According to a collision-limit estimate on PBE0-D3(BJ), the gas-phase reaction HfF2Cl2 → HfFCl2 + F (remark: not checked against measurements) has an upper bound on log10(k∞/s⁻¹) at 200 °C of -54.0, an upper bound on log10(k∞/s⁻¹) at 300 °C of -41.6 and an upper bound on log10(k∞/s⁻¹) at 400 °C of -32.9. According to a collision-limit estimate on r2SCAN-D4//PBE0-D3(BJ), the gas-phase reaction Ti(NiPr2)4 → Ti(NiPr2)3 + NiPr2 (remark: not checked against measurements) has an upper bound on log10(k∞/s⁻¹) at 200 °C of -2.3, an upper bound on log10(k∞/s⁻¹) at 300 °C of 2.0 and an upper bound on log10(k∞/s⁻¹) at 400 °C of 5.1. At the a collision-limit estimate on CCSD(T)//PBE0-D3(BJ) level, the gas-phase reaction HfCl3(NHMe) → HfCl3 + NHMe (remark: not checked against measurements) shows an upper bound on log10(k∞/s⁻¹) at 200 °C of -28.4, an upper bound on log10(k∞/s⁻¹) at 300 °C of -20.2 and an upper bound on log10(k∞/s⁻¹) at 400 °C of -14.5. According to a collision-limit estimate on CCSD(T)//PBE0-D3(BJ), the gas-phase reaction ZnCl(NHtBu) → ZnCl + NHtBu (remark: not checked against measurements) has an upper bound on log10(k∞/s⁻¹) at 200 °C of -19.0, an upper bound on log10(k∞/s⁻¹) at 300 °C of -12.5 and an upper bound on log10(k∞/s⁻¹) at 400 °C of -7.8. According to a collision-limit estimate on r2SCAN-D4//PBE0-D3(BJ), the gas-phase reaction SiEt(OMe)3 → Si(OMe)3 + Et (remark: not checked against measurements) has an upper bound on log10(k∞/s⁻¹) at 200 °C of -18.9, an upper bound on log10(k∞/s⁻¹) at 300 °C of -12.1 and an upper bound on log10(k∞/s⁻¹) at 400 °C of -7.3. At the a collision-limit estimate on CCSD(T)//PBE0-D3(BJ) level, the gas-phase reaction SnH3I → SnH2I + H (remark: not checked against measurements) shows an upper bound on log10(k∞/s⁻¹) at 200 °C of -16.8, an upper bound on log10(k∞/s⁻¹) at 300 °C of -10.9 and an upper bound on log10(k∞/s⁻¹) at 400 °C of -6.7. At the a collision-limit estimate on r2SCAN-D4//PBE0-D3(BJ) level, the gas-phase reaction TaO(OH)3 → TaO(OH)2 + OH (remark: not checked against measurements) shows an upper bound on log10(k∞/s⁻¹) at 200 °C of -38.8, an upper bound on log10(k∞/s⁻¹) at 300 °C of -28.9 and an upper bound on log10(k∞/s⁻¹) at 400 °C of -21.9. According to a collision-limit estimate on ωB97M-V//PBE0-D3(BJ), the gas-phase reaction IrCp(CO)(NMe3) → IrCp(NMe3) + CO (remark: not checked against measurements; a species has a lower, rearranged form) has an upper bound on log10(k∞/s⁻¹) at 200 °C of -9.9, an upper bound on log10(k∞/s⁻¹) at 300 °C of -4.9 and an upper bound on log10(k∞/s⁻¹) at 400 °C of -1.4.